{"formula": "PbSnSSe", "sg": "Pmm2", "xc": "r2SCAN+rVV10", "electron band mass [m_0]": 0.22}
{"formula": "MgTiCdGa", "sg": "Pmmm", "xc": "PBEsol", "ΔH_f [eV atom⁻¹]": -0.21}